Computed values

At the r²SCAN level, triclinic CdBiAsO<sub>5</sub> in P-1, No. 2 (+3% biaxial strain in the (001) plane, other dimensions held) (remark: doubtful) shows a hole effective mass m<sub>h</sub>* harmonically averaged over directions of 2.777 m₀.

At the r²SCAN level, tetragonal Ti<sub>2</sub>RuPt<sub>3</sub>Si<sub>4</sub> in P-4m2, No. 115 (at 15 GPa) shows a DOS near E<sub>F</sub> (about ±0.2 eV) of 0.380 states/eV per atom.